Calculated properties

Crystal; System; Functional; Remark; Result
otherwise H-covered Si(001)-(2×1) with SB steps (rebonded); reaction SiH3CH3(g) → SiH2CH3* + H* (dissociative adsorption) at the two atoms of the upper terrace's last dimer (bare Si and bare Si), A = 4.73 nm² per surface cell; RPBE//r2SCAN+rVV10; not checked against measurements; "adsorption energy before reaction (negative if bound) 0.06 eV; reaction energy (from the separated reactants to the product) -1.77 eV"
SiO2(101) surface (α-cristobalite) bearing 4.9 OH/nm² as single silanols; reaction OH* + CF3COOH → O2CCF3* + H2O (surface group's replacement), A = 1.63 nm² per surface cell; r2SCAN+rVV10; not checked against measurements; "adsorption energy before reaction (negative if bound) -0.92 eV; reaction energy (from the separated reactants to the separated products) 0.09 eV; reaction energy (from the separated reactants to the separated products, at the best site found) 0.01 eV; reaction energy (from the separated reactants to the adsorbed products, before desorption) -0.50 eV; desorption energy of the gaseous product 0.59 eV"
Si0.5Ge0.5(100)-(2×1), with one Cl on each dimer atom; "etch step (*Ge)(*Si)GeCl2 + Cl2(g) → (*Si)GeCl3 + *GeCl (Cl2 breaking the Ge-Ge back bond; once the site has reacted with 1 Cl2), at the Ge that starts bonded to Cl at 2.18, Cl at 2.27, Si at 2.44 and Ge at 2.52 Å, whose 2.52 Å bond breaks, 1.22 nm² cell"; r2SCAN+rVV10; "not checked against measurements; includes the strain of a crowded layer; one random arrangement of the alloy"; "adsorption energy before reaction (negative if bound) -0.06 eV; reaction energy (from the separated reactants to the product) -1.93 eV"
NH2/NH-terminated β-Si3N4(0001) (6.0 NH2/nm², 6.0 NH/nm²); "etch step (*N)2(*NH)SiF + H2O(g) → (*N)2SiF(OH)···*NH2 (H2O adding across the Si-N back bond (to *NH); biaxially strained by +2%), simulation cell of 1.56 nm²"; HSE06-D3(BJ)//r2SCAN+rVV10 with a CCSD(T) cluster correction; not checked against measurements; "adsorption energy before reaction (negative if bound) -0.39 eV; reaction energy (from the separated reactants to the product) 0.64 eV"
Cl-terminated Si0.75Ge0.25(001)-(2×1) at the in-plane lattice parameter of Si (−1.0% strain); "reaction SiH4(g) + Cl* → H* + SiH3Cl(g) (exchange with a surface group; the two bonds swap partners) at a surface Si atom, A = 2.36 nm² per surface cell"; ωB97M-V//r2SCAN+rVV10 with a CCSD(T) cluster correction; "not checked against measurements; one random arrangement of the alloy"; "adsorption energy before reaction (negative if bound) -0.15 eV; reaction energy (from the separated reactants to the separated products) -0.03 eV; reaction energy (from the separated reactants to the adsorbed products, before desorption) -0.12 eV"
bare bixbyite In2O3(111); ligand transfer O* + Hacac → O-H* + acac*, which hands acac to a top In atom (originally bonded to 5 O), 1.78 nm² cell; r2SCAN+rVV10; not checked against measurements; "adsorption energy before reaction (negative if bound) -1.51 eV; reaction energy (from the separated reactants to the product) -1.90 eV; reaction energy (from the separated reactants to the product, in the surface's lowest form found) -2.26 eV"
4H-SiC(0001) slab whose top-layer Si atoms are each capped with a single H; etch step (*C)3SiH + HF(g) → (*C)3SiF + H2(g) (HF replacing H), simulation cell of 0.98 nm²; r2SCAN+rVV10; "not checked against measurements; on the hexagonally stacked one of this polytype's two terraces"; "adsorption energy before reaction (negative if bound) -0.12 eV; reaction energy (from the separated reactants to the separated products) -1.39 eV; reaction energy (from the separated reactants to the adsorbed products, before desorption) -1.41 eV; desorption energy of the gaseous product 0.03 eV"
hydroxylated monoclinic HfO2(-111), with 2.3 terminal OH and 2.3 bridging OH per nm²; reaction O-H* + Zr(NMe2)4 → O-Zr(NMe2)3* + HNMe2 (first ligand exchange), 1.31 nm² cell; RPBE//r2SCAN+rVV10; not checked against measurements; "adsorption energy before reaction (negative if bound) 0.83 eV; reaction energy (from the separated reactants to the separated products) -0.91 eV; reaction energy (from the separated reactants to the adsorbed products, before desorption) 0.39 eV"
amorphous Al2O3 with 7.2 F/nm²; ligand transfer F* + SiHCl(CH3)2 → H* + SiFCl(CH3)2, which hands H to a top Al atom (originally bonded to 2 O and 2 F), surface area of 1.11 nm² per cell; r2SCAN+rVV10; "not checked against measurements; one patch of a glass that a learned potential made; the surface is metastable, as it has a lower form"; "adsorption energy before reaction (negative if bound) -0.88 eV; reaction energy (from the separated reactants to the separated products) 0.35 eV; reaction energy (from the separated reactants to the adsorbed products, before desorption) -0.29 eV; desorption energy of the gaseous product 0.63 eV"
hydroxylated monoclinic ZrO2(-111), with 4.5 bridging OH per nm²; reaction O-H* + Hf(NEtMe)4 → O-Hf(NEtMe)3* + HNEtMe (first ligand exchange), 1.33 nm² cell; rev-vdW-DF2//r2SCAN+rVV10; not checked against measurements; "adsorption energy before reaction (negative if bound) -1.72 eV; reaction energy (from the separated reactants to the separated products) -2.03 eV; reaction energy (from the separated reactants to the separated products, at the best site found) -2.66 eV; reaction energy (from the separated reactants to the adsorbed products, before desorption) -2.40 eV; desorption energy of the gaseous product 0.38 eV"
bare germanium (001) wafer surface, 2×1 reconstructed; reaction PH3(g) → PH2* + H* (dissociative adsorption) at the two atoms of one dimer (bare Ge and bare Ge), A = 2.56 nm² per surface cell; rev-vdW-DF2//r2SCAN+rVV10; not checked against measurements; "adsorption energy before reaction (negative if bound) -0.83 eV; reaction energy (from the separated reactants to the product) -1.20 eV"
(110) surface of MgF2; ligand transfer F* + HCl → Cl* + HF, which hands Cl to a top Mg atom (originally bonded to 5 F), surface area of 1.58 nm² per cell; ωB97M-V//r2SCAN+rVV10; not checked against measurements; adsorption energy before reaction (negative if bound) -0.77 eV